First-principles data

At the transition-state theory on r2SCAN+rVV10 level, HfI4 adsorbed on a full inhibitor layer of acetylacetone (enol) (bound by Hacac → C5H7O2* + ½ H2; 2.7 per nm²) on bare W(110) (1.48 nm² cell) (remark: not checked against measurements; with estimated vibrations) shows a log10 of the rate constant of molecular desorption in s⁻¹ (150 °C) of 12.3.